Computed values

WSe2, struck W lattice atom, 2H, atom with 6 Se neighbours, 150-atom supercell, 0 K, lattice constants from r2SCAN+rVV10, PKA direction ≈3° from [-1010], 38° from the direction to a bonded neighbour, path passing 1.6 Å from the W atom 2.9 Å along it, one MD run with a 42.8 eV PKA; PBEsol on r²SCAN geometries (remark: not checked against measurements); trajectory's peak potential energy above that of the defect-free crystal: 29.70 eV
Si2N2O, struck N lattice atom, sinoite structure, c < b < a, PKA bonded to 3 Si, 200-atom supercell, 0 K, recoil along [-0.36 -1 0.1], 69° from the direction to a bonded neighbor, impact parameter 0.2 Å with the O atom 4.1 Å ahead, single trajectory, PKA energy 17.2 eV; RPBE on r²SCAN geometries (remark: not checked against measurements); trajectory's peak potential energy above that of the defect-free crystal: 14.08 eV
Sb2Te3, struck Sb lattice atom, tetradymite structure, primary knock-on atom coordinated by 6 Te, 140-atom simulation cell at 0 K with the r2SCAN+rVV10 lattice, Miller-Bravais recoil direction [-1 0.39 0.61 0.14], 19° from the nearest bond direction, straight-line path passing 1.0 Å from the Te atom 2.8 Å ahead, single 20.6 eV recoil event; r²SCAN molecular dynamics; excess potential energy over the defect-free crystal at t = 6.94 fs: 0.45 eV; excess potential energy over the defect-free crystal at t = 10.94 fs: 1.37 eV; excess potential energy over the defect-free crystal at t = 15.07 fs: 3.21 eV; excess potential energy over the defect-free crystal at t = 24.51 fs: 8.98 eV; excess potential energy over the defect-free crystal at t = 34.26 fs: 5.86 eV; excess potential energy over the defect-free crystal at t = 52.62 fs: 3.13 eV